DD-r2SCAN run on wurtzite AlN (P6_3mc, #186), O(N)–Hf(Al) pair, charge-state-specific ground-state geometry (remark: not checked against measurements) finished: trap level E_t − E_v (+/0) = 4.89 eV, d(E_T − E_V)/dp, +1/0 level = 23 meV/GPa, pressure coefficient of the (+1/0) transition level relative to the conduction band, as depth below the CBM = 21 meV/GPa
HSE06 hybrid DFT run on a-In-Ga-Zn-O (In:Ga:Zn = 3:2:1) containing an O_i defect, at a site where it rests at charge 0 as a peroxide ion, with O bonded to Ga at 1.93 Å, In at 2.28 Å, and O bonded to In at 2.25 Å (remark: a learned potential made the glass; not checked against measurements, and a related check on crystals missed; one site in one model; includes a lasting rearrangement of the glass) finished: trap level E_t − E_v (0/2-) = 1.76 eV
HSE06 hybrid DFT run on diamond cubic Si (Fd-3m), Nb on Si's site, in its lowest form at each charge finished: trap level E_t − E_v (+/0) = 0.41 eV, d(E_T − E_V)/dp, +1/0 level = 63 meV/GPa, pressure coefficient of the (+1/0) transition level relative to the conduction band, as depth below the CBM = -81 meV/GPa [experiment: Si (Fd-3m): defect level below the conduction band = 0.62 eV (for Nb, donor, Nb implanted, junction space-charge techniques)]
dielectric-dependent range-separated hybrid r2SCAN run on W_S in free-standing monolayer 2H-MoS2 (remark: such values missed their lab check) finished: trap level E_t − E_v (2+/+) = -0.12 eV, trap depth E_c − E_t (2+/+) = 2.87 eV, ε(+2/+1) vs. vacuum = -6.78 eV, trap level E_t − E_v (+/0) = 1.28 eV, trap depth E_c − E_t (+/0) = 1.47 eV, ε(+1/0) vs. vacuum = -5.37 eV
HSE06 hybrid DFT run on 3C-SiC, point defect Nb(C) (remark: less sure for a partly filled d or f shell; a charge may not be stable) finished: trap level E_t − E_v (3+/2+) = 0.58 eV, trap depth E_c − E_t (3+/2+) = 1.65 eV, trap level E_t − E_v (2+/+) = 0.73 eV, trap depth E_c − E_t (2+/+) = 1.50 eV
r2SCAN+rVV10 run on Sn_W in free-standing monolayer 2H-WS2 (remark: such values missed their lab check) finished: trap level E_t − E_v (-/2-) = 1.98 eV, trap depth E_c − E_t (-/2-) = 0.00 eV, ε(-1/-2) vs. vacuum = -3.98 eV
DD-PBE0 on r2SCAN geometries run on added zinc atom in sp²-hybridized amorphous BN, mean of per-cell minimum-energy sites (remark: not checked against measurements; the glass is a bond-switching model) finished: trap level E_t − E_v (2+/0) = 1.53 eV
dielectric-dependent range-separated hybrid r2SCAN run on O on an outer site of S in free-standing monolayer TiS3 (remark: an unsure charge correction; such values missed their lab check) finished: trap level E_t − E_v (0/2-) = 1.68 eV, trap depth E_c − E_t (0/2-) = -0.17 eV, ε(0/-2) vs. vacuum = -4.35 eV